Computed values

We ran revTPSS on InAlPSb (11-20) (No. 160) (film 6.4 angstroms in thickness) and found that its calculated energy band gap is 0.45 eV.